r²SCAN+rVV10 run on La6As2TeSe3 (space group C2/m, monoclinic) finished: nearest neighbours (La–Se) = 3.00 Å, nearest neighbours (La–As) = 3.02 Å, nearest neighbours (La–Te) = 3.18 Å
r2SCAN run on RhPt5 (space group C2/m) finished: mean Bader basin volume (Rh) = 13.5 Å³, mean Bader basin volume (Pt) = 15.4 Å³
r²SCAN+rVV10 run on Y4SbPTe2 (space group P2/m, monoclinic) finished: unscreened plasma energy of free electrons = 3.57 eV, least unscreened plasma energy over polarisations = 3.07 eV, lowest plasmon = 1.44 eV, width of clear window above plasmon = 0.00 eV, sunlight absorbed by an opaque piece = 63 %, daylight through a 10 nm film = 53 %
HSE06 run on BaCo(SeO4)2 (space group R-3, rhombohedral) finished: calculated least direct gap = 4.54 eV
r²SCAN+rVV10 run on Cs2PtPo2 (space group Immm, orthorhombic) finished: electron effective mass = 0.53 m_e
r2SCAN run on CaC2O2N2 (space group R3c, rhombohedral) finished: mean Bader charge (Ca) = 1.66 e, mean Bader charge (C) = 1.86 e, mean Bader charge (O) = -1.33 e, mean Bader charge (N) = -1.36 e
r2SCAN run on Cu3Au2 (space group Immm, orthorhombic) finished: states at Fermi level with spin-orbit coupling = 0.27 per eV per atom
r2SCAN run on CaPdGeO5 (space group C2/c, monoclinic) finished: formation energy = -1.74 eV/atom
r2SCAN run on Sr2Pt3AgGe4 (space group P-4m2, tetragonal) finished: states at the Fermi level = 0.42 per eV per atom
r²SCAN+rVV10 run on HgSn2Bi2 (space group C2/m, monoclinic) finished: nearest neighbours (Sn–Bi) = 3.07 Å, nearest neighbours (Hg–Sn) = 3.09 Å
r2SCAN run on Np2Ir3Zn (space group R-3m, rhombohedral), 193Ir Mössbauer spectrum finished: isomer shift against Ir metal (Ir) = 0.83 mm/s
r²SCAN+U run on CsPuRuO6 (space group Imma, orthorhombic) finished: site moments (Pu) = 2.20 μB
r2SCAN run on HfCo4Al (space group F-43m, cubic) finished: electrons per atom (filled shells, Hf 5d) = 3.3, band centre from the Fermi level (filled shells, Hf 5d) = -3.06 eV, electrons per atom (filled shells, Co 3d) = 7.8, band centre from the Fermi level (filled shells, Co 3d) = -2.65 eV, electrons per atom (filled shells, Al 3p) = 2.5, band centre from the Fermi level (filled shells, Al 3p) = -3.90 eV
r²SCAN+rVV10 shifted to the HSE06 gap run on C10H15NO3 (space group P21, monoclinic) finished: onset of direct absorption at 1 per μm = 6.16 eV, calculated onset above band gap = 0.09 eV, onset of direct absorption at 10 per μm = 6.28 eV, direct absorption at 589 nm = 0.00 per μm, efficiency of an ideal solar cell 0.5 μm thick by direct absorption = 0.0 %
r2SCAN run on YPd2B (space group P6222, hexagonal) finished: mean interband ε2 from 800 to 2500 nm = 37
r2SCAN run on TiTa2W3 (space group P4/mmm) (remark: metallic, and in good metals electrons carry most of the heat) finished: electronic thermal conductivity by Wiedemann Franz at 300 K = 53 W/(m K), bulk over shear modulus = 3.67, longitudinal sound speed = 4.46 km/s, transverse sound speed = 1.99 km/s, mean sound speed = 2.25 km/s, Debye temperature = 263 K, minimum lattice thermal conductivity = 0.72 W/(m K)
r2SCAN run on Ta4NbS8 (space group P63/mmc, hexagonal) finished: states at the Fermi level = 0.27 per eV per atom
r2SCAN run on half-Heusler LiCdAs finished: electron effective mass = 0.05 m_e
r²SCAN+rVV10 run on NbS2 (space group P63mc, hexagonal) finished: states at the Fermi level = 0.49 per eV per atom
r2SCAN run on ZrPdP (space group P-62m, hexagonal) finished: mean interband ε2 from 800 to 2500 nm = 22
r2SCAN run on Rb2KGa3F12 (space group R-3m) finished: electron effective mass = 0.57 m_e
r²SCAN+rVV10 run on TaNbSe4 (space group P-6m2, hexagonal) finished: mean Bader basin volume (Ta) = 14.0 Å³, mean Bader basin volume (Nb) = 13.9 Å³, mean Bader basin volume (Se) = 26.8 Å³
r²SCAN+U shifted to the HSE06 gap run on Ba2CoF6 (space group C2/m, monoclinic) finished: refractive index at 589 nm (nearly perpendicular to the bc plane) = 1.57, refractive index at 589 nm (along b) = 1.57, refractive index at 589 nm (at 8° from c) = 1.58
r2SCAN run on YNi9In2 (space group R-3m) finished: volume = 13.3 Å³/atom
r²SCAN+rVV10 shifted to the HSE06 gap run on TlUOBr4 (space group C2/m, monoclinic) finished: refractive index at 589 nm (along b) = 2.07, refractive index at 589 nm (nearly perpendicular to the bc plane) = 2.16, refractive index at 589 nm (at 3° from c) = 2.25
r²SCAN+rVV10 run on Cs4EuCl6 (space group R-3c, rhombohedral) finished: site moments (Eu) = 6.86 μB
r2SCAN run on SrMg7Ag5 (space group Imm2, orthorhombic) finished: interband ε2 (0.5 eV) = 138, interband ε2 (0.75 eV) = 62, interband ε2 (1 eV) = 34, interband ε2 (1.25 eV) = 17, interband ε2 (1.5 eV) = 11, interband ε2 (2 eV) = 5.6
r²SCAN+U run on Ba4Y2Cu5PdO14 (space group Fmmm, orthorhombic) finished: nearest neighbours (Cu–O) = 1.85 Å, nearest neighbours (Pd–O) = 1.95 Å, nearest neighbours (Y–O) = 2.39 Å, nearest neighbours (Ba–O) = 2.75 Å
r2SCAN run on Y5Os2O12 (space group C2/m) finished: nearest neighbours (Os–O) = 1.96 Å, nearest neighbours (Y–O) = 2.20 Å
r2SCAN run on SrPd (space group P63/mmc, hexagonal) finished: plasma frequency = 3.08 eV, rms Fermi velocity = 4.87 ×10⁵ m/s, resistivity times mean free path = 27.5 ×10⁻¹⁶ Ω m², lowest plasma frequency = 2.46 eV, highest plasma frequency = 4.05 eV, resistivity times mean free path along best axis = 15.5 ×10⁻¹⁶ Ω m²
r2SCAN run on SrMg2S3 (space group P-3m1, trigonal) finished: electron density of states mass = 1.2 m_e, effective density of conduction states at 300 K = 3.3e+19 per cm³, distance to the next conduction band = 0.93 eV, hole mass = 0.69 m_e, hole density of states mass = 0.80 m_e, effective density of valence states at 300 K = 1.8e+19 per cm³
r²SCAN+U run on Na2WF7 (space group C2/c, monoclinic) finished: mean Bader basin volume (Na) = 8.7 Å³, mean Bader basin volume (W) = 9.1 Å³, mean Bader basin volume (F) = 14.4 Å³